Computed values

AgCl(100), top Ag atom (originally bonded to 4 Cl) carrying 2 PMe3, 1.81 nm² cell; r2SCAN+rVV10 (remark: a state is an ion pair, not a neutral adsorbed molecule; a state may be metastable; the whole slab distorted, so it may not be the real surface); Bader charge q of the silver atom: 0.21 e; Σq_Bader over the ligands: 0.63 e; outward shift of the Ag atom: 2.83 Å; no. of Ag-surface bonds left: 0.0